First-principles data

Pd14CrV (space group P4/mmm), neutral Pd vacancy (Vac_Pd) (site 5 of 5), supercell size: 32 atoms | DFT-HSE06 (remark: doubtful) | net spin magnetic moment per cell: 6.869 Bohr magnetons
Al2Ga2SrBa (space group P4mm), neutral H interstitial (H_i), 24-atom supercell, elemental reference states | DFT-PBEsol | energy of formation: -0.46 eV